Calculated properties

compound; theory; remark; energy of reaction with all species adsorbed separately [eV]
COH* → CO* + H* on Ru(0001); RPBE//rev-vdW-DF2; not checked against measurements; -0.88